Si-I, gold-lithium pair (Au_Si–Li_i), charge -1, spin 1/2, about C1 symmetry, nucleus: Si with 3 Si at 2.34 to 2.37 Å, 1 Au at 2.44 Å and 1 Li at 2.71 Å, with the most spin; r²SCAN on HSE06 geometries; Voronoi spin population of the atom: 0.242 electrons
N dangling bond (backed by two Si) with added CH3 near the interface of Si4O5N2 on Si(001), 4.5 Å into the amorphous Si4O5N2 from interface 2; HISS (remark: one site in one model; the site was built around H, so may be tight; a lower structure may be missing; not checked against measurements); energy released on binding a free CH3 radical (positive if bound), charge 0 throughout: 3.65 eV; binding energy of CH3 (positive for bound) referenced to the free CH3 radical, E_F at the valence-band maximum of Si: 3.60 eV; E_b (>0 bound, free CH3 radical reference) at midgap E_F of Si: 2.89 eV; CH3 binding energy vs. the free radical, positive when bound, E_F at the Si CBM: 2.19 eV
pristine (10-10) face of GaN, ordered monolayer of the amine C8H19N (R-NH2 → RNH2*, R = octyl); BEEF-vdW on rev-vdW-DF2 geometries (remark: this kind of calculation missed its lab check; at one density or more, protons moved, so the layer isn't quite the equation's product); molecular areal density of lowest energy per molecule (candidates 2.43, 3.04 and 4.06): 3.04 molecules/nm²
C (Fd-3m), N on C's site next to a vacancy of C, charge 0, spin 1/2, about Cs symmetry, nucleus: C with 4 C at 1.54 to 1.56 Å, 2.43 Å from the atom with the most spin, mean of 2 alike; PBEsol on HSE06 geometries (remark: may be spin-contaminated); isotropic ¹³C hyperfine coupling constant: 25.1 MHz; dipolar part of the ¹³C hyperfine interaction, (A∥ − A_iso)/2: 3.86 MHz; Voronoi spin population of the atom: 0.030 electrons
the reaction Al(CH3)3* → Al(CH3)2* + CH3* on Mo(110) precovered with 5.3 Cl per nm², 1.12 nm² cell; optB88-vdW//rev-vdW-DF2 (remark: the same calculation in rev-vdW-DF2 missed its lab check on clean surfaces' barriers; an adsorbed state may be short-lived; the layer rearranges into a higher form than its reference, and a lower one may exist); barrier height from the adsorbed reactant to the transition state: 0.13 eV
pristine (-111) facet of m-HfO2, C atom (in C6H4N3; bonded to H and 2 C; one of 4 alike) of reacted benzotriazole (split into C6H4N3 (on Hf) and H (on O)), coverage 0.76 per nm²; r²SCAN ΔSCF on r²SCAN+rVV10 geometries (remark: its lab check passed, but had no case like this; other products may be lower); C 1s core ionization energy (relative to the vacuum level of the surface with no adsorbate, calibrated using one experimental peak): 289.76 eV
Ta2N (P-31m), zirconium diffusion via vacancies, on Ta's site, paired with a vacancy of Ta; PBEsol on r²SCAN geometries (remark: not checked against measurements; activation energies built on it missed their lab check); E_m in the (001) plane: 3.67 eV; E_m (3D), upper bound: 4.34 eV; maximum saddle-point energy of the dopant-moving jumps, with the lowest dopant–vacancy pair as zero: 3.13 eV
nitrogen vacancy (V_N) in the vicinity of the Si3N4/Si(001) interface, 0.5 Å into the Si from interface 2, at a site bonded to 3 Si, Fermi level at the VBM of Si, against N2 molecules; hybrid DFT (HSE06) (remark: one site in one model; the carrier is trapped on other atoms nearby; its rebonding leaves an atom further out short of a bond; not checked against measurements); E_f (q = 0): 3.44 eV
amorphous Al2O3 with a surface OH density of 7.2 nm⁻², surface O atom (bonded to Al, and to Si of the adsorbate; level with the adsorbate-free surface's top heavy atom) beside the adsorbed product of the step O-H* + Si2Cl6 → O-Si(SiCl3)Cl2* + HCl (SiCl3 = trichlorosilyl), coverage 0.90 per nm²; HSE06 ΔSCF on r²SCAN+rVV10 geometries (remark: its lab check passed, but had no case like this; one small patch, and a learned potential made the glass; the surface is metastable, as it has a lower form; the product may have lower forms); O 1s core ionization energy (relative to the vacuum level of the surface with no adsorbate, calibrated using one experimental peak): 536.15 eV; O 1s binding energy shift relative to the substrate peak: 0.16 eV
monoclinic ZrO2 (P21/c), C on O's site next to Y on Zr's site, charge 0, spin 1/2, on the O site with 3 Zr at a mean 2.09 Å, about C1 symmetry, nucleus: Zr with 6 O at 2.09 to 2.31 Å and 1 C at 2.25 Å, 2.25 Å from the atom with the most spin; r²SCAN on HSE06 geometries; quadrupolar coupling constant of ⁹¹Zr: -27.2 MHz; Voronoi spin population of the atom: 0.015 electrons
TiSi2 (Fddd), iodine trapped by the titanium vacancy; PBEsol on rescaled r²SCAN geometries (remark: not checked against measurements; the small cell strains the interstitial, raising its energy); log₁₀(N_vac/N_host) for a trapped I fraction of 0.5 at T = 100 °C: -38.7; log₁₀(N_vac/N_host) for a trapped I fraction of 0.5 at T = 400 °C: -21.8; log₁₀(N_vac/N_host) for a trapped I fraction of 0.5 at T = 800 °C: -14.0
HF2⁻-mediated Sc–O bond scission in the Sc2O3 model cluster Sc(OH)F(H2O)-OSc(OH)2(H2O) in water, 3 further explicit waters, etchant at 1 mol/L, an alternative to the lowest path found, a path on which the metal first binds the new group; r²SCAN-D4/SMD//B3LYP-D4 (remark: this method missed its lab check; the metal has fewer neighbors than in many solids, so may react far more easily than its film; the metal may hold too few waters; ωB97M-V's barriers on metals are below measured ones; forms with a further bridge, which can be much lower, were left out); Gibbs free energy barrier at 25 °C (largest rise from the reactants or any preceding minimum): 42.6 kJ/mol